{"formula": "Ti2ZnN MAX phase", "xc": "r2SCAN+D3(BJ)-ATM", "mean density of states in a window of roughly ±0.4 eV centred on EF [states/eV per atom]": 0.487}
{"formula": "MgHfPt14", "sg": "P4/mmm", "case": "neutral Pt vacancy (site 5 of 5), 32-atom supercell, elemental reference states", "xc": "BLYP", "remark": "doubtful: it includes the strain energy of another functional's geometry", "energy of formation [eV]": 0.3}
{"formula": "Ti2MoGe2Si4", "sg": "C222", "case": "Sn substituting for Ge, 1 in 8", "xc": "PBEsol", "substitution energy E_sub [eV]": 1.1}
{"formula": "BaMnAl3", "sg": "Pm-3m", "case": "Ba-site K, on 1 of 8 sublattice sites", "xc": "r2SCAN+rVV10+SOC", "mean density of states in a window of roughly ±0.4 eV centred on EF [states/eV per atom]": 0.397}
{"formula": "CuAl2Se4", "sg": "P-42m", "xc": "r²SCAN", "a [Å]": 5.296, "c lattice constant [Å]": 5.835}
{"formula": "HfTiFeIr", "sg": "F-43m", "xc": "PBEsol", "θD^el [K]": 307.9}
{"formula": "Sn3Ge5", "sg": "Cm", "xc": "LAK", "mean density of states in a window of roughly ±0.4 eV centred on EF [states/eV per atom]": 0.048}
{"formula": "LaCu2Zn4", "sg": "I4/mmm", "xc": "HSE06", "calculated band gap [eV]": 0.0}